Calculated properties

We ran r²SCAN on InSb (space group F-43m) doped with 2.3×10²⁰ cm⁻³ Bi occupying 1.56% of the Sb sublattice (neutral dopants in a periodic supercell, lattice constants fixed at the undoped r2SCAN+rVV10 values, without SOC) (remark: not checked against measurements) and found that its dopant scattering potential for electrons (rms matrix element times cell volume, between states 0.83 Å⁻¹ apart and 0.75 eV from the band edge) is 18 eV Å³.
When In₂O₃ (cubic, Ia-3) with a substitutional P content of 9.5×10²⁰/cm³ (3.12% of In lattice sites) (neutral dopant in a periodic supercell, site coordinated by 6 O, undoped r2SCAN lattice parameters, site symmetry 2, without SOC) is calculated with HSE06 on r2SCAN geometries (remark: not checked against measurements), the dopant scattering potential for electrons (rms matrix element times cell volume, between states 0.62 Å⁻¹ apart and 1.21 eV from the band edge) is 8 eV Å³.
We ran HSE06 on r2SCAN geometries on Ti-doped Ge (Fd-3m, 6.8×10²⁰ cm⁻³, 1.56 at.% substitutional Ti) (periodic neutral impurities, r2SCAN lattice of the undoped host, spin-orbit coupling neglected, conduction band minimum taken at the L point) (remark: not checked against measurements) and found that its dopant scattering potential for electrons (rms matrix element times cell volume, between states 0.96 Å⁻¹ apart and 0.02 eV from the band edge) is 93 eV Å³.
We ran TASK on r2SCAN geometries on germanium-doped Zn₂SnO₄ (P₄₁₂₂) with Ge substituting on 3.12% of Zn sites (7.7×10²⁰ cm⁻³) (neutral dopant in a periodic supercell, site coordinated by 6 O, undoped r2SCAN lattice parameters, site symmetry 2, without SOC) (remark: not checked against measurements; another form is close in energy, and other methods may prefer it) and found that its dopant scattering potential for electrons (rms matrix element times cell volume, between states 0.63 Å⁻¹ apart and 1.11 eV from the band edge) is 140 eV Å³.
When rutile GeO2 (P42/mnm) with Sb on 4.17% of the Ge sites (1.5×10²¹ cm⁻³) (periodic array of neutral dopants, at the undoped r2SCAN lattice, no spin-orbit coupling) is calculated with TASK on r2SCAN geometries (remark: not checked against measurements), the dopant scattering potential for electrons (rms matrix element times cell volume, between states 0.73 Å⁻¹ apart and 1.54 eV from the band edge) is 120 eV Å³.
When InAs (space group F-43m) doped with 2.8×10²⁰ cm⁻³ Ga occupying 1.56% of the In sublattice (neutral dopants in a periodic supercell, lattice constants fixed at the undoped r2SCAN+rVV10 values, without SOC) is calculated with LAK on r2SCAN geometries (remark: not checked against measurements), the dopant scattering potential for electrons (rms matrix element times cell volume, between states 0.45 Å⁻¹ apart and 1.25 eV from the band edge) is 68 eV Å³.
We ran LAK on r2SCAN geometries on MgZnO₂ (Pmc2₁) with 6.25% Si substitution for Zn (1.3×10²¹ cm⁻³) (chemically ordered alloy, periodic neutral impurities, r2SCAN lattice of the undoped host, spin-orbit coupling neglected) (remark: not checked against measurements) and found that its dopant scattering potential for electrons (rms matrix element times cell volume, between states 0.74 Å⁻¹ apart and 1.26 eV from the band edge) is 35 eV Å³.
We ran r²SCAN on diamond (Fd-3m) with Sn on 1.56% of the C sites (2.8×10²¹ cm⁻³) (periodic array of neutral dopants, at the undoped r2SCAN lattice, no spin-orbit coupling) (remark: not checked against measurements) and found that its dopant scattering potential for electrons (rms matrix element times cell volume, between states 0.88 Å⁻¹ apart and 0.00 eV from the band edge) is 23 eV Å³.
When ZnO (P63mc) with Nb on 1.39% of the Zn sites (5.9×10²⁰ cm⁻³) (periodic array of neutral dopants, at the undoped r2SCAN lattice, site symmetry m, no spin-orbit coupling) is calculated with r²SCAN (remark: not checked against measurements; another form is close in energy, and other methods may prefer it), the dopant scattering potential for electrons (rms matrix element times cell volume, between states 0.40 Å⁻¹ apart and 0.54 eV from the band edge) is 44 eV Å³.
When rutile GeO₂ (P42/mnm) with F at 3.12% of the O positions and a dopant density of 2.2 × 10²¹ /cm³ (neutral dopants on a regular lattice, r2SCAN cell of the dopant-free crystal, SOC off) is calculated with LAK on r2SCAN geometries (remark: not checked against measurements), the dopant scattering potential for electrons (rms matrix element times cell volume, between states 0.90 Å⁻¹ apart and 1.89 eV from the band edge) is 35 eV Å³.
We ran r²SCAN on cubic ZnS (F-43m) with I/(I+S) = 3.12% (8.0×10²⁰ cm⁻³) (neutral dopants on a regular lattice, r2SCAN cell of the dopant-free crystal, SOC off) (remark: not checked against measurements) and found that its dopant scattering potential for electrons (rms matrix element times cell volume, between states 0.58 Å⁻¹ apart and 1.17 eV from the band edge) is 78 eV Å³.
We ran LAK on r2SCAN geometries on InGaZnO4 (R3m) with Y on 11.1% of the In sites (1.4×10²¹ cm⁻³) (crystal with Ga and Zn in separate layers, periodic array of neutral dopants, at the undoped r2SCAN lattice, no spin-orbit coupling) (remark: not checked against measurements) and found that its dopant scattering potential for electrons (rms matrix element times cell volume, between states 0.73 Å⁻¹ apart and 1.51 eV from the band edge) is 26 eV Å³.